First-principles data

| Formula | System | Method | Shortest bond length between an O atom of the adsorbate and an W atom of the surface [angstrom] |
|---|---|---|---|
| O$_3$ adsorbed at the bare WC(0001) surface terminated by W atoms | coverage 1.14 per nm², reacted: split into 3 × O (on W), 2 O-O bonds opened | rev-vdW-DF2 | 2.05 |